Compound, Symmetry, System, Theory, Electron affinity (EA) [eV]
monoclinic Ga4PAs3, Cm, "(010) slab, 4.0-Å-thick slab", LDA, 3.8